Calculated properties

When indium on the gold site (8-fold site) in Ca2Au3Zn4Sn [C222] (1 out of 9) is calculated with PET-OMat-S (machine-learned potential), the substitution energy is 0.68 eV. When the (001) surface of MgRhZn [I4/mmm] (20.4 Å film) is calculated with DFT (r2SCAN), the average nearest-neighbor distance is 2.587 Å, the slab thickness d between the centres of the outermost atoms is 18.48 Å and the minimum interatomic distance is 2.519 Å. We ran EAM (force field) on TaMo7 [R-3m] and found that its VRH shear modulus G is 116.8 GPa, its Hill Young's modulus EH is 304.6 GPa, its c11 is 411.8 GPa, its c12 is 180.3 GPa, its c13 is 184.6 GPa and its c33 is 407.4 GPa. When Li2Cu2In8As3PS8 [Pm] is calculated with DFT (r2SCAN), the computed bandgap is 0.32 eV. When neutral antisite indium on the cobalt sublattice in InCoF6 [R-3] (32-atom supercell) is calculated with r2SCAN-L (remark: doubtful: the cells may differ in a second way, such as a distortion that only some of them made, so their differences needn't come from the stated change), the density of electronic states g(E) within roughly 0.4 eV on either side of the Fermi level is 0.158 states/eV per atom. When a (100) slab of Sr2PtI [P2_1/m] (12.3 Å thick layer) is calculated with hybrid DFT (HSE06) (remark: doubtful: it includes the strain energy of another functional's geometry), the surface energy γ is 0.28 J/m². When a neutral lanthanum-site vacancy in LaYBi [P4/nmm] (24-atom supercell, elemental reference states) is calculated with DFT-PBEsol, the energy of formation is 2.64 eV. We ran PBEsol0 on a neutral germanium-site vacancy in Rb2GeCl4Br2 [I4/mmm] (36-atom supercell) and found that its computed largest eigenvalue gap in the neighborhood of the Fermi level is 2.822 eV, its computed HOMO-LUMO gap is 2.822 eV, its total spin moment ms of the cell is 4 μ_B and its maximum local spin moment is 0.753 μ_B. We ran DFT-PBEsol on a (110) slab of NbCu2Zn3 [P4/mmm] (4.0 Å thick layer) and found that its density of electronic states g(E) within roughly 0.2 eV on either side of the Fermi level is 0.575 states/eV per atom. We ran r2SCAN+D3(BJ)-ATM on neutral antisite palladium on the platinum sublattice in BaPt4Pd8 [C2/m] (26-atom supercell, elemental reference states) and found that its energy of formation is 0.27 eV. When TiNb6Ga [Amm2] is calculated with DFT (r2SCAN), the density of electronic states g(E) within roughly 0.4 eV on either side of the Fermi level is 0.999 states/eV per atom. When a neutral molybdenum-site vacancy in MoPd6Al [P4/mmm] (32-atom supercell) is calculated with DFT-PBEsol, the density of electronic states g(E) within roughly 0.4 eV on either side of the Fermi level is 0.612 states/eV per atom, the total spin moment ms of the cell is 0.000 μ_B and the maximum local spin moment is 0.000 μ_B. We ran DFT (r2SCAN) on Zn4Sn2SiGeN8 [Pm] and found that its computed bandgap is 1.35 eV. We ran vdW-DF3-opt2 on Ta8Cr [I4/mmm] and found that its computed bandgap is 0.00 eV. When gold on the ruthenium site in Ti3MoRu2 [P4/mmm] (1 out of 8) is calculated with DFT (r2SCAN), the density of electronic states g(E) within roughly 0.4 eV on either side of the Fermi level is 0.640 states/eV per atom. When an atomically thin sheet of Hf2ZrSn2S10 [Cm] (2-layer stack) is calculated with r2SCAN+D3(BJ), the IP is 6.88 eV. When Sc2Fe4SiGeC2 [Amm2] is calculated with DFT-PBEsol, the isotropic aggregate VP is 7.091 km/s, the polycrystalline transverse sound velocity is 3.639 km/s and the Debye temperature derived from elastic moduli is 528.6 K. We ran hybrid DFT (HSE06) on a neutral F interstitial in In4As3Sb [Pmm2] (32-atom cell) and found that its computed HOMO-LUMO gap is 0.000 eV. When I substituting for Se (site 4 of 4) in HfZrS2Se2 [P3m1] (1 in 16) is calculated with vdW-DF2 (remark: doubtful), the total spin moment ms of the cell is 0.284 μ_B and the maximum local spin moment is 0.058 μ_B. When manganese on the germanium site in tetragonal MoGe2 (10% Mn doping) is calculated with DFT (r2SCAN), the density of electronic states g(E) within roughly 0.4 eV on either side of the Fermi level is 0.310 states/eV per atom, the spin polarization P close to the Fermi level is 33.32 %, the total spin moment ms of the cell is 3.318 μ_B and the maximum local spin moment is 3.893 μ_B. When a neutral nitrogen-site vacancy in HfZr3CN3 [Pm-3m] (32-atom supercell) is calculated with vdW-DF-C09, the density of electronic states g(E) within roughly 0.4 eV on either side of the Fermi level is 0.311 states/eV per atom. We ran WC on a (10-11) slab of MgHfO3 [R-3] (17.5 Å thick layer) and found that its computed bandgap is 3.84 eV. We ran PET-MAD-S 1.6 (machine-learned potential) on Sc5ZrSb6 [C2/m] and found that its min. optical phonon freq. at Γ (imag. as negative) is 64.09 1/cm. When nickel on the cobalt site in MnRhCoSi [F-43m] (1 out of 8) is calculated with DFT (r2SCAN), the lattice parameter a is 5.804 Å, the average distance from the dopant site to its 8 nearest neighbors is 2.538 Å and the volumetric strain based on volume per atom is 0.454 %. We ran DFT-PBEsol on a neutral aluminum-site vacancy in AuCu2AlS4 [I-42m] (32-atom supercell, elemental reference states) and found that its energy of formation is 4.19 eV. When Y5SiSe4 [I4/m] is calculated with DFT-PBEsol, the density of electronic states g(E) within roughly 0.2 eV on either side of the Fermi level is 0.404 states/eV per atom, the VRH shear modulus G is 47.15 GPa, the Hill Young's modulus EH is 118.7 GPa, the c11 is 176.5 GPa, the c12 is 44.37 GPa and the c13 is 21.92 GPa. We ran hybrid DFT (HSE06) on a neutral Pd-on-Pt antisite in Sc4Pt2PdCu [R-3m] (32-atom cell) and found that its density of electronic states g(E) within roughly 0.4 eV on either side of the Fermi level is 0.476 states/eV per atom. When the neutral calcium self-interstitial in Ca6MgGa [I4/mmm] (32-atom supercell) is calculated with BEEF-vdW (remark: doubtful: a label or description may not fit the structure that was computed), the density of electronic states g(E) within roughly 0.4 eV on either side of the Fermi level is 0.972 states/eV per atom. When Na6CoSe4 [P63mc] is calculated with r2SCAN+rVV10, the maximum local spin moment is 2.410 μ_B. We ran r2SCAN+rVV10 on bromine on the sulfur site (site 2 of 2) in Cd4S3Se [C2/m] (1 out of 12) and found that its computed largest eigenvalue gap in the neighborhood of the Fermi level is 0.376 eV and its computed HOMO-LUMO gap is 0.000 eV. We ran DFT (r2SCAN) on a (010) slab of KMnCl3 [P2_1/m] (7.8 Å thick layer) (remark: not the ground state) and found that its surface energy γ is 0.15 J/m². We ran r2SCAN+D4 on a (010) slab of Hg2Zn2STe3 [Cm] (4.3 Å thick layer) and found that its surface energy γ is 0.24 J/m².